rhombohedral Al3CuCo3 [R3m, #160], uniaxial [0001] strain of +3%, laterally clamped
functional: EAM (force field)
remark: doubtful: it relaxed to a cell whose proportions differ from the given one's by over 8%
E(ε) − E(0): 5.674 meV per atom
longitudinal stress in uniaxial tension (+) or compression (−): 4.251 GPa

monoclinic HgZnCd4Se5Te [Cm, #8], uniaxial [001] strain of -1.5%
functional: PET-OMat-S (machine-learned potential)
E(ε) − E(0): 0.793 meV per atom
longitudinal stress in uniaxial tension (+) or compression (−): -0.570 GPa

tetragonal Ga5CoU [P4/mmm, #123], under biaxial strain of +0.5% in the (001) plane
functional: PET-MAD-S 1.6 (machine-learned potential)
E(ε) − E(0): 0.504 meV per atom
average in-plane stress (tensile positive): 0.960 GPa

monoclinic TiHf2S4Se2 [Cm, #8], under biaxial strain of +1% in the (001) plane
functional: rev-vdW-DF2
E(ε) − E(0): 1.916 meV per atom
average in-plane stress (tensile positive): 1.507 GPa

tetragonal ZnCu2O4 [I4_1/a, #88], under biaxial strain of +2.4% in the (001) plane
functional: DFT (PBEsol)
E(ε) − E(0): 7.614 meV per atom
average in-plane stress (tensile positive): 4.969 GPa

Sr2Pt3AuGa4 [P-4m2], +2% biaxial strain in the (001) plane, other dimensions held
functional: MACE-MPA-0 (machine-learned potential)
E(ε) − E(0): 7.609 meV per atom
average in-plane stress (tensile positive): 2.826 GPa

MgYNi4 [F-43m], +2% uniaxial strain along [110], other dimensions held
functional: PET-OMat-S (machine-learned potential)
E(ε) − E(0): 3.567 meV per atom
longitudinal stress in uniaxial tension (+) or compression (−): 3.936 GPa

orthorhombic Cu2Rb2STe [Amm2, #38], uniaxial [010] strain of -3%
functional: r2SCAN meta-GGA
E(ε) − E(0): 1.990 meV per atom
longitudinal stress in uniaxial tension (+) or compression (−): -0.575 GPa

tetragonal Ru2CeAs2 [I4/mmm, #139], +2% biaxial strain parallel to (001), zero out-of-plane strain
functional: PET-OMat-S (machine-learned potential)
E(ε) − E(0): 12.85 meV per atom
average in-plane stress (tensile positive): 5.340 GPa

cubic AlLaO3, under biaxial strain of -1% in the (001) plane
functional: DFT (PBEsol)
E(ε) − E(0): 2.780 meV per atom
average in-plane stress (tensile positive): -4.236 GPa

rhombohedral TiZrMg2O6 [R3, #146], under biaxial strain of -2.4% in the (11-20) plane
functional: rigid-ion Morse (force field)
E(ε) − E(0): 14.42 meV per atom
average in-plane stress (tensile positive): -8.991 GPa

triclinic Hg4Cd2Se3S3 [P1, #1], +2% biaxial strain parallel to (010), zero out-of-plane strain
functional: r2SCAN meta-GGA
E(ε) − E(0): 7.581 meV per atom
average in-plane stress (tensile positive): 2.214 GPa

Co7Ni5 [Pmm2], +3% uniaxial strain along [001], other dimensions held
functional: MACE-MPA-0 (machine-learned potential)
E(ε) − E(0): 9.099 meV per atom
longitudinal stress in uniaxial tension (+) or compression (−): 8.645 GPa

orthorhombic CSi5 [C222, #21], under biaxial strain of +1.5% in the (010) plane
functional: GFN1-xTB (tight binding)
E(ε) − E(0): 4.048 meV per atom
average in-plane stress (tensile positive): 2.389 GPa

monoclinic MnMgO2 [P2_1/m, #11], sheared by +1.5% between the [100] and [010] axes
functional: rigid-ion Morse (force field)
E(ε) − E(0): 0.612 meV per atom
shear component of the stress tensor: 1.279 GPa

orthorhombic Ni9PtFe2 [Cmmm, #65], uniaxial [001] strain of -1.5%
functional: EAM (force field)
E(ε) − E(0): 0.808 meV per atom
longitudinal stress in uniaxial tension (+) or compression (−): -1.487 GPa